{"formula": "Cu3Mg", "sg": "Pm-3m", "xc": "DFT (r2SCAN)", "energy width of the hyperbolic regime [eV]": 0.00, "C* (CIE L*C*h)": 21, "color coordinate L*": 83, "a* (+ red, − green)": 16, "CIE b*": 13, "lowest plasma energy Ep over electric-field directions [eV]": 8.83}
{"formula": "Sn4NiPr2", "sg": "Pnma", "xc": "DFT (r2SCAN)", "energy width of the hyperbolic regime [eV]": 0.00, "C* (CIE L*C*h)": 2, "color coordinate L*": 78, "a* (+ red, − green)": 0.00, "CIE b*": 2, "lowest plasma energy Ep over electric-field directions [eV]": 2.35}
{"formula": "La3CCl3", "sg": "I4132", "xc": "DFT (r2SCAN)", "energy width of the hyperbolic regime [eV]": 0.00, "C* (CIE L*C*h)": 1, "color coordinate L*": 46, "a* (+ red, − green)": -1, "CIE b*": -1, "lowest plasma energy Ep over electric-field directions [eV]": 1.66}
{"formula": "Hf3ScN", "sg": "Pmn21", "xc": "DFT (r2SCAN)", "energy width of the hyperbolic regime [eV]": 0.00, "C* (CIE L*C*h)": 1, "color coordinate L*": 75, "a* (+ red, − green)": 0.00, "CIE b*": -1, "lowest plasma energy Ep over electric-field directions [eV]": 1.49}